Task: estimate the r2SCAN result for NaRh2O3(OH) in #11 (spin polarization neglected).
Answer: volume 10.0 Å³ per atom

Q: What does r2SCAN give for LuCoBeSi in Cmc21?
A: The volume is 14.3 Å³ per atom.